WFeCoCs3N4 (space group P1); r²SCAN; largest local moment: 2.81 μ_B; spontaneous magnetization: 0.00 T; FM stabilisation energy against the most favourable competing order: -48.2 meV per magnetic atom
FeBiO4 (space group P2/c); r2SCAN+U; largest local moment: 3.97 μ_B; spontaneous magnetization: 0.00 T; FM stabilisation energy against the most favourable competing order: -63.5 meV per magnetic atom